γ-silicon nitride, P = 20 GPa by DFT-HSE06 -> calculated band gap 4.95 eV [lab value: Si3N4 (γ, spinel, Fd-3m) at ambient pressure: band gap 5.05 eV (direct)]